Simulation summary

v2-sregTM predicts that a (110) film of HfAuAg (about 8 Å thick) has a calculated band gap of 0.00 eV.
PBEsol gives the (100) facet of In-Bi compound InBi (space group P4/nmm) (7.3 Å thick layer) a calculated band gap of 0.00 eV.